First-principles data

Formula & Symmetry & Functional & Result \\
\hline
MnNi5Zn4 & #123 & r²SCAN & elastic tensor component C11 194 GPa; elastic tensor component C12 159 GPa; elastic tensor component C13 145 GPa; elastic tensor component C33 206 GPa; elastic tensor component C44 121 GPa; elastic tensor component C66 125 GPa \\
Ba2Au2Bi3 & C2/m & r²SCAN+rVV10 & elastic tensor component C46 -5.1 GPa \\